Simulation summary

With harmonic transition-state theory on RPBE//rev-vdW-DF2, we obtain for *SiFCH3 → *CH3 + *SiF on the Si-terminated (112) facet of tetragonal-phase WSi2 (remark: the surface itself rearranges) a log10 of the reverse rate constant in s⁻¹ at 300 °C, per site at unit coverages of 0.1.
With harmonic transition-state theory on rev-vdW-DF2, we obtain for H2 dissociation (H2* → 2 H*) on Mo(110) with 2.3 preadsorbed C6H6 per nm² (1.75 nm² cell) (remark: this method missed its lab check on clean surfaces' barriers) a log10 of the reverse rate constant in s⁻¹ at 300 °C, per site at unit coverages of 5.1 and a log10 of the reactive sticking coefficient at 300 °C, neglecting site blocking by the layer of 0.0.